Computed values

* third transition state in the aqueous cleavage of the Sn-O bond of Sn(CH3)(OH)2-OSn(OH)2CH3 (a cluster model of a tin-oxo resist) by two HF, 3 further explicit waters, etchant at 1 mol/L, its parts already together, a path on which the metal first binds the new group; at this point: Sn-O breaks: ωB97M-V/SMD//B3LYP-D4 bond order (Wiberg) of the Sn–O linkage to the departing fragment 0.08, IAO atomic charge at the Sn centre 1.93 e, IAO atomic charge on the departing O atom -0.90 e
* third transition state in the aqueous cleavage of the Sn-O bond of Sn(OH)3-OIn(OH)2(H2O) (a cluster model of an oxide of In, Ga, Zn or Sn, such as IGZO or ITO) by HF with H3O⁺, 3 further explicit waters, etchant at 1 mol/L, its parts already together, a path on which the metal first binds the new group; at this point: Sn-O breaks: ωB97M-V/SMD//B3LYP-D4 bond order (Wiberg) of the Sn–O linkage to the departing fragment 0.07, IAO atomic charge at the Sn centre 2.00 e, IAO atomic charge on the departing O atom -0.72 e
* first transition state in the aqueous cleavage of the Sn-O bond of Sn(OH)3-OZn(OH)(H2O)2 (a cluster model of an oxide of In, Ga, Zn or Sn, such as IGZO or ITO) by HCl, 3 further explicit waters, etchant at 1 mol/L, its parts already together, a path on which the metal first binds the new group; at this point: Sn-Cl forms: ωB97M-V/SMD//B3LYP-D4 bond order (Wiberg) of the Sn–O linkage to the departing fragment 0.50, WBI of the forming Sn–Cl bond 0.08
* first transition state in the aqueous cleavage of the Sn-O bond of Sn(CH3)(OH)2-OSn(OH)2CH3 (a cluster model of a tin-oxo resist) by H2PO4⁻, 3 further explicit waters, etchant at 1 mol/L, a path on which the metal first binds the new group; at this point: Sn-O forms: ωB97M-V/SMD//B3LYP-D4 WBI of the forming Sn–O bond 0.05